{"formula": "ZrNbAg6", "sg": "#38", "xc": "PET-MAD-S 1.6 (machine-learned potential)", "remark": "without LO-TO splitting", "top optical phonon [cm-1]": 210}
{"formula": "Ba2Pb2As2O", "sg": "#139", "xc": "MACE-MPA-0 (machine-learned potential)", "remark": "without LO-TO splitting", "top optical phonon [cm-1]": 159}
{"formula": "Ac2S2Te", "sg": "P-3m1", "xc": "PET-OMat-S (machine-learned potential)", "remark": "without LO-TO splitting", "top optical phonon [cm-1]": 235}
{"formula": "TiNb2Mo9", "sg": "#71", "xc": "SevenNet-l3i5 (machine-learned potential)", "remark": "without LO-TO splitting", "top optical phonon [cm-1]": 226}
{"formula": "ordered Mg0.5Cd0.5Se0.5Te0.5", "sg": "#160", "case": "+2% biaxial strain parallel to (10-10), zero out-of-plane strain", "xc": "PBEsol", "remark": "without LO-TO splitting", "top optical phonon [cm-1]": 229}
{"formula": "ZrIrAs", "sg": "#129", "xc": "PET-OMat-S (machine-learned potential)", "remark": "without LO-TO splitting", "top optical phonon [cm-1]": 255}
{"formula": "C6H2Br2N2O", "sg": "P212121", "case": "at 4 GPa", "xc": "rVV10", "remark": "without LO-TO splitting", "top optical phonon [cm-1]": 3162}
{"formula": "Na2HI", "sg": "P4/mmm", "xc": "PBEsol", "remark": "without LO-TO splitting", "top optical phonon [cm-1]": 324}
{"formula": "Ni4Au3", "sg": "#139", "xc": "r2SCAN", "remark": "doubtful; without LO-TO splitting", "top optical phonon [cm-1]": 256}
{"formula": "Mg4Hf4Cu3AgCd4", "sg": "P-43m", "xc": "PET-MAD-S 1.6 (machine-learned potential)", "remark": "without LO-TO splitting", "top optical phonon [cm-1]": 274}
{"formula": "Nb3V2W3", "sg": "Immm", "xc": "PBEsol", "remark": "without LO-TO splitting", "top optical phonon [cm-1]": 269}
{"formula": "ordered ZnS0.4Se0.4Te0.2", "sg": "#160", "xc": "PET-OMat-S (machine-learned potential)", "remark": "without LO-TO splitting", "top optical phonon [cm-1]": 238}